[r2SCAN] Sc2Fe3Si in P63/mmc: percent change of axes for 1 percent of volume (a) = 0.32, percent change of axes for 1 percent of volume (c) = 0.36